First-principles data

When orthorhombic MgHfTi [Cmcm] is calculated with r²SCAN, the plasma frequency ω$_{p}$ is 2.78 eV, the Fermi velocity v$_{F}$ (rms) is 3.05 ×10⁵ m/s, the product of resistivity and mean free path is 20.3 ×10⁻¹⁶ Ω m², the min. plasma freq. is 2.58 eV, the maximum plasma energy ħω_p is 3.15 eV and the product of resistivity and electron mean free path along the most favourable axis is 15.7 ×10⁻¹⁶ Ω m².

When monoclinic Rh$_{5}$CuIn$_{6}$ [P2/m] is calculated with r²SCAN, the ε″ (interband, 3 eV) is 9.3 and the ε″ (interband, 5 eV) is 10.